First-principles data

When a surface Ru atom (bonded to H, 6 Al and 4 Ru, and to C and Hf of the adsorbate; 0.2 Å above the adsorbate-free surface's top heavy atom) beside reacted HfCp(NMe2)3 (split into C11H22HfN3 (on Al and Ru) and H (on Ru)) on clean RuAl(110) surface (adsorbed at a surface density of 1.00 × 10¹⁴ per cm²) is calculated with r2SCAN+rVV10 (remark: other products may be lower), the Ru(surface)-Hf(adsorbate) bond distance is 2.76 Å.